Simulation summary

the reaction CH2CH* + O* → C2H2* + OH* on Mo(321) | rev-vdW-DF2 (remark: not checked against measurements) | reaction energy (each species adsorbed separately): -0.14 eV